According to transition-state theory on HSE06-D3(BJ)//r2SCAN+rVV10, the reaction SiH3CH3(g) → SiH3* + CH3* (dissociative adsorption) at two top atoms that surface each other across a trough (bare Si and bare Si) on Si(110) with H termination away from the reaction site (1.25 nm² cell) (remark: r2SCAN+rVV10 missed its lab check on barriers) has a log10 of the rate coefficient in s⁻¹ for crossing the barrier out of the adsorbed state at 800 °C of 8.1 and a log10 of the rate coefficient in s⁻¹ for crossing the barrier out of the adsorbed state at 1000 °C of 8.5.
According to rev-vdW-DF2, subsurface interstitial O under the Ru(10-10) surface (1.4 O atoms/nm², most stable site 2.15 to 4.3 Å deep) (remark: this method missed its lab check on pure metals) has an E$_{abs}$ (O reference: H$_2$O(g) − H$_2$(g), exothermic if < 0) of 3.56 eV and a ΔE relative to on-surface O of 4.04 eV.